Computed values

the gas-phase dissociation Ni(MeCp)(OH) → Ni(MeCp) + OH was studied in B2GP-PLYP-D3(BJ)//ωB97X-D3(BJ) (remark: not checked against measurements), where its bond dissociation energy at 0 K equals 3.58 eV.
RuO4 adsorbed on a full inhibitor layer of 1,3-dimethylimidazol-2-ylidene (bound by IMe + H* → C5H9N2*; 0.7 per nm²) on methylated amorphous SiO2 (a model of SiOCH), with 2.8 Si-CH3 and 1.4 OH per nm² (1.45 nm² cell) was studied in transition-state theory on r2SCAN+rVV10 (remark: not checked against measurements; one patch of a glass that a learned potential made; the slab may have a lower form; with estimated vibrations), where its Arrhenius activation energy of molecular desorption (250 °C) equals 0.38 eV, its log10 of the prefactor of molecular desorption in s⁻¹ (250 °C) equals 15.4, its log10 of the rate constant of molecular desorption in s⁻¹ (150 °C) equals 10.9, its log10 of the rate constant of molecular desorption in s⁻¹ (250 °C) equals 11.8 and its log10 of the rate constant of molecular desorption in s⁻¹ (350 °C) equals 12.3.